formula	space group	system	functional	remark	result
amorphous InGaZnO4 (cooled at 270 K/ps)	-	O atom (bonded to 2 In and 2 Zn; 3.59 Å from the defect) at an O vacancy holding one H (charge +1; as H on metal; the missing O was bonded to 1 In and 3 Zn; nearest metals Zn at 1.9 Å, Zn at 2.3 Å, In at 2.6 Å, Zn at 2.9 Å and Ga at 3.2 Å)	LAK on r²SCAN geometries	such values missed their lab check; a learned potential made the glass; includes a lasting rearrangement of the glass	¹⁷O quadrupole coupling constant (C_Q) -1.82 MHz
C5H6(a) → C5H5(a) + H(a) on TiN(100) (N/Ti-terminated)	-	-	harmonic transition-state theory on RPBE//rev-vdW-DF2	the reactant is unbound in this method, so this means little	log10(k$_f$/s⁻¹) at 200 °C 6.7; log10(k$_f$/s⁻¹) at 300 °C 7.7; log10(k$_f$/s⁻¹) at 400 °C 8.5
surface-hydroxylated (0001) α-Al$_2$O$_3$ (areal density of bridging OH = 15.3 nm⁻²)	-	surface Al atom (bonded to 5 O; 1.3 Å below the adsorbate-free surface's top heavy atom) beside the adsorbed product of the step OH* + CF3COOH → O2CCF3* + H2O, adsorbed at a surface density of 0.73 × 10¹⁴ per cm²	r²SCAN on r²SCAN+rVV10 geometries	the product may have lower forms	net Bader charge of the aluminum atom in the ground state 2.51 e; Bader charge of Al with the core hole (hole charge included) 2.96 e
amorphous In-Ga-Zn oxide (In:Ga:Zn = 1:1:2)	-	In atom (neighbours O at 2.06, 2.08, 2.14 and 2.26 Å; nearest metal Zn at 2.99 Å; 3.03 Å from the defect) with the most spin in its sphere at an O vacancy holding one H (charge 0; as H on metal; the missing O was bonded to 1 In and 2 Zn; nearest metals Zn at 1.8 Å, Zn at 2.2 Å, Zn at 2.8 Å, In at 3.0 Å and Zn at 3.3 Å)	LAK on r²SCAN geometries	not checked against measurements; a learned potential made the glass; it may ionize in a larger cell; the isotropic part lacks core polarization; this form is never the stable one in HSE06	isotropic hyperfine parameter a for In-115 2592 MHz; ¹¹⁵In hyperfine interaction along the principal axis of weakest coupling 2518 MHz; principal value of A(¹¹⁵In) with the second-largest magnitude 2519 MHz; ¹¹⁵In hyperfine coupling tensor principal component (largest in magnitude) 2739 MHz
Sn3 Zn1 Zr5	P6$_3$/mcm	r²SCAN geometry	r²SCAN + SOC	-	(ρ₀λ)_a, constant mean free path 40.7 ×10⁻¹⁶ Ω m²; resistivity–mean free path product for transport along c, constant-λ approximation 11.4 ×10⁻¹⁶ Ω m²; ρ×λ figure of merit (constant mean free path, from the isotropic average of the conductivity tensor) 21.9 ×10⁻¹⁶ Ω m²
gaseous Nb(NtBu)(NEt2)3	-	name: (tert-butylimido)tris(diethylamido)niobium (TBTDEN)	ωB97X-D3(BJ)	-	charge on the Nb atom from Hirshfeld population analysis (HPA) 0.77 e; Hirshfeld (stockholder) charge of the t-BuN moiety -0.28 e; least positive Hirshfeld charge on one diethylamido ligand -0.17 e; most positive Hirshfeld charge on one diethylamido ligand -0.15 e
F-43m InAs with [Tl_In] = 1.1×10²¹ cm⁻³ (6.25% of In sites)	-	neutral dopant repeated periodically, cell clamped at the dopant-free r2SCAN+rVV10 lattice, SO coupling ignored	LAK on r²SCAN geometries	not checked against measurements	folding-corrected conduction band slope dE/dk relative to the undoped band's, at the energy one electron per dopant would fill up to 0.99; fraction of spectral weight remaining in the unfolded conduction band at the one-electron-per-dopant filling level 81 %; fraction of conduction-band weight on thallium at the level one electron per dopant would fill to 13 %; fraction of the conduction band on the replaced host atom prior to doping, at the filling level for one electron per dopant 3.3 %
amorphous Al2O3 on bixbyite In2O3(001)	-	Al atom (bonded to 5 O at 1.82 to 1.94 Å; 5.6 Å into the amorphous Al2O3 from the interface) in a stack	DFT-HSE06	one small model of the interface	IAO partial charge on Al in the ground state 1.33 e
HfO$_2$:Ca (Pca2₁, 3.12% cation-site substitution, 1.56% of O sites vacant for charge balance)	-	(111) film, +3% biaxial strain, Hf$_{31}$CaO$_{63}$ SQS cell, homogeneous polarization switching via Pbcm with O crossing the cation planes	r²SCAN+rVV10	-	average displacement of the anions with respect to the cations 0.804 Å; path-averaged Z* per anion -2.03 e
thermal ALD of Mo on Mo(110) from MoF5, then H2	-	doses: 10 Pa for 2 s then 100 Pa for 10 s, with 5 s purges	a mean-field microkinetic model on rev-vdW-DF2 (worse than guessing on published processes)	this model missed its lab check; no growth of Mo; that may be false, as this functional puts deposition too far uphill; not yet steady; the outcome rests on a by-product's vapour pressure, which is very unsure	net Mo growth per cycle at 100 °C 0.00 atoms/nm²
cobalt at the coincidence interface joining Cu(111) to a graphene bilayer	-	1 solute atom/0.66 nm², supercell matching 12:13 surface cells, rotation θ = 16.1°, ε(graphene) = -1.5%, -1.5%	rev-vdW-DF2	the same calculation in r2SCAN missed its lab check; an idealized interface, with no sites tried inside the graphene	ΔW$_{sep}$ per solute atom (Rice-Wang), solute on the Cu fracture surface, negative for embrittlement 0.01 eV
CHCC* on Al/Sc-terminated Al$_3$Sc(111)	-	-	rev-vdW-DF2	-	minimum adsorbate–surface C–Al distance 2.00 Å; minimum adsorbate–surface C–Sc distance 2.27 Å; maximum C-C bond length within the adsorbate 1.35 Å; r(C–H) within the adsorbate 1.09 Å